Calculated properties

HgAl2O4 (mercury aluminum oxide) (Fd-3m) / NEVPT2 / position of the ⁴A_2(⁴F) → ⁴T_1(⁴F) band of Co²⁺ 0.89 eV / d–d excitation energy to the ⁴T_1(P) state of Co(II) 2.49 eV
Cd5SeS4 (R3m) / NEVPT2 / position of the ⁴A_2(⁴F) → ⁴T_1(⁴F) band of Co²⁺ 0.69 eV / d–d excitation energy to the ⁴T_1(P) state of Co(II) 2.25 eV